First-principles data

crystal  space group  system  functional  distance from the Sn atom to its nearest neighbour, Te (charge +2) [Å]  displacement of the Sn atom from the lattice site (charge +2) [Å]  distance from the Sn atom to its nearest neighbour, Te (charge 0) [Å]  displacement of the Sn atom from the lattice site (charge 0) [Å]  distance from the Sn atom to its nearest neighbour, Sb (charge -2) [Å]  displacement of the Sn atom from the lattice site (charge -2) [Å]
BiSbTe3  P2/m  Sn on Te's site, an ordered alloy, on the 2n site with 1 Sb + 2 Bi neighbours at a mean 3.04 Å  HSE06  2.92  0.99  2.96  0.40  3.00  0.46